First-principles data

formula  symmetry  functional  result
Ca<sub>2</sub>Pd<sub>4</sub>ZnSb<sub>3</sub>  P-4m2  r²SCAN  electrons per atom (filled shells, Sb 5p) 3.9; band centre from the Fermi level (filled shells, Sb 5p) -3.42 eV
Ba<sub>6</sub>As<sub>2</sub>PS  P2<sub>1</sub>/c  r²SCAN+rVV10  magnetisation 0.030 T; spin polarisation at Fermi level 89 %